hydroxylated α-Al2O3(0001) (5.1 terminal OH/nm², 5.1 bridging OH/nm²), C atom (bonded to 3 H and C; 2.4 Å above the adsorbate-free surface's top heavy atom) of intact adsorbed acetylacetone (enol), coverage 0.73 × 10¹⁴ cm⁻² by r²SCAN on r²SCAN+rVV10 geometries (remark: a bond of the surface opens) => atoms-in-molecules (AIM) charge on C in the ground state 0.00 e, q_Bader(C) with the core hole (hole charge included) -1.11 e, core-hole-induced increase in the adsorbate's Bader electron count (overestimates CT) 0.09